Calculated properties

At the DFT-r2SCAN level, NaAgZr<sub>2</sub>F<sub>11</sub> (space group P-1, #2) shows a 45 component of the elastic stiffness tensor in Voigt notation of -9.1 GPa, a 46 component of the elastic stiffness tensor in Voigt notation of 0.6 GPa and a 56 component of the elastic stiffness tensor in Voigt notation of -14.9 GPa.
At the DFT-r2SCAN level, CaMgCu<sub>10</sub> (space group Pmmm, #47) shows a 11 component of the elastic stiffness tensor in Voigt notation of 210 GPa, a 12 component of the elastic stiffness tensor in Voigt notation of 81.7 GPa, a 13 component of the elastic stiffness tensor in Voigt notation of 75.6 GPa, a 22 component of the elastic stiffness tensor in Voigt notation of 167 GPa, a 23 component of the elastic stiffness tensor in Voigt notation of 74.9 GPa and a 33 component of the elastic stiffness tensor in Voigt notation of 165 GPa.
According to DFT-r2SCAN, ordered HfTa<sub>0.5</sub>Nb<sub>0.5</sub>C<sub>2</sub> (space group P2/m, #10) has a 46 component of the elastic stiffness tensor in Voigt notation of 27.3 GPa.
At the DFT-r2SCAN level, Mg<sub>6</sub>Pd<sub>7</sub>Al<sub>16</sub> (space group Fm-3m, #225) shows a 11 component of the elastic stiffness tensor in Voigt notation of 166 GPa, a 12 component of the elastic stiffness tensor in Voigt notation of 82.0 GPa and a 44 component of the elastic stiffness tensor in Voigt notation of 56.7 GPa.